DFT results

Crystal & Space group & System & Theory & Remark & Result \\
\hline
Ga3BN2 & P2_1/c & - & hybrid DFT (HSE06) & - & magnetic moment per atom 0.0 μ_B/atom \\
ScW2C3 & P6_3/mmc & - & DFT (r2SCAN) & - & mean atomic volume 11 A^3/atom \\
Y3CO & Fddd & spin-orbit: if heavy & isotropic Eliashberg theory in r2SCAN & - & isotropic Eliashberg Tc (r2SCAN, SOC-corrected where applicable) 0.0 K \\
Bi6WO12 & R-3 & - & DFT (r2SCAN) & - & enthalpy of formation -1.5 eV/atom \\
Li11O6 & P6_3/mmc & - & DFT (r2SCAN) & the magnetic order is undecided & largest atomic magnetic moment 0.43 μB; Js 0.08 T; ferromagnetic stabilization energy relative to the lowest competing magnetic order 0.0 meV per magnetic atom \\
Cs5SiBiAs2 & P2_1/m & temperature: 300 & Boltzmann equation in PET-MAD, on a structure that the potential relaxed and DFT didn't & - & mean relative phonon linewidth at 300 K (BTE, machine-learning potential) 8.49 % \\
MgZnO2 & Pnma & - & r2SCAN+rVV10 & - & enthalpy of formation -2.2 eV/atom \\
ZnNiO3 & R-3 & temperature: 600, bands: hse06, doping: 21 & Boltzmann transport at a constant relaxation time (r2SCAN's bands fitted to HSE06's, with spin-orbit coupling) & - & thermopower at 600 K for hole doping of 10²¹ cm⁻³ within the constant scattering time approximation 291 μV/K; conductivity mass for p-type doping of 10²¹ cm⁻³ at 600 K 3.91 m_e; Fermi surface complexity factor at a hole concentration of 10²¹ cm⁻³ and 600 K 4.2; p-type PF_max (600 K, τ = 10 fs) 61.0 μW/(cm K²); best-axis power factor S²σ at optimal hole doping at 600 K for a relaxation time of 10 fs 64.1 μW/(cm K²); p-type PF_best/PF_worst at 600 K and the optimal doping for the best axis 1.2 \\
HfTaN2 & P4/mmm & - & DFT (r2SCAN) & - & shear modulus 149 GPa; modulus of elasticity in tension 386 GPa \\
ScIr3B4 & P63/m & - & DFT (r2SCAN) & - & shear modulus 115 GPa; modulus of elasticity in tension 304 GPa \\
Mg3Al2N4 & P-3m1 & - & hybrid DFT (HSE06) & - & ε(0) 15 \\
Sr(ClO3)2 (strontium chlorate) & P2_1 & - & DFT (r2SCAN) & - & electronic contribution to the dielectric constant 2.45; frequency of the lowest Γ-point optical mode 34 1/cm; highest optical phonon frequency for q → 0 including the nonanalytic term 1059 1/cm \\
BaBe(CN2)2 & Pnma & - & r2SCAN+rVV10 & - & mean atomic volume 14 A^3/atom \\
Li2Cu2ScTe4 & P-3m1 & - & optB86b-vdW & - & enthalpy of formation -0.7 eV/atom \\
ScSbO3 & R-3 & - & r2SCAN+rVV10 & - & enthalpy of formation -2.6 eV/atom \\
TlNbO3 (thallium metaniobate) & P4mm & - & r2SCAN+rVV10 & - & magnetic moment per atom 0.0 μ_B/atom \\